Calculated properties

Within HSE12s, Mg3ZnSe4 (Amm2) (remark: doubtful: it includes the strain energy of another functional's geometry) is found to have an energy of mixing from MgSe and ZnSe in the P42/mnm structure of 6.974 meV/atom.